parallel bilayer of InSe in AbbA AbbA stacking, under a vertical pressure of 0.5 GPa, sites lettered from the bottom, anions in capitals by rev-vdW-DF2 (remark: not checked against measurements; sensitive to the choice of valence shells) => energy (enthalpy) relative to AbbA BccB stacking 122.78 meV per unit cell, van der Waals gap (distance between facing atomic planes) 3.657 Å